Calculated properties

Within PET-OMAD-S (machine-learned potential), hexagonal ScCuAgAl3 in P6_3/mmc (remark: doubtful: the cell and its end members may not have kept one structure) is found to have an enthalpy of mixing ΔH_mix from the P6/mmm end members ScCu2Al3 and ScAg2Al3 of 19.91 meV atom⁻¹.